Computed values

CoFeNa$_3$O$_5$ (space group C2, no. 5) | DFT (r2SCAN) | largest altermagnetic splitting 0.12 eV | mean altermagnetic splitting 0.034 eV | lead of the best altermagnetic order over the best other 3.5 meV per magnetic atom
F$_6$KTc (space group P4$_2$/mcm, no. 132) | r²SCAN+rVV10 | largest altermagnetic splitting 0.01 eV | mean altermagnetic splitting 0.002 eV | lead of the best altermagnetic order over the best other 0.3 meV per magnetic atom